Simulation summary

(010)-oriented Ti2Ta4Nb surface (P-1), 6.1 Å thick layer
functional: DFT (r2SCAN)
density of states within about 0.2 eV of the Fermi level: 1.210 states/eV per atom

(010)-oriented PtSn4-type IrSn4 surface, 17.2 Å thick layer
functional: DFT (r2SCAN)
remark: doubtful
density of states within about 0.2 eV of the Fermi level: 0.312 states/eV per atom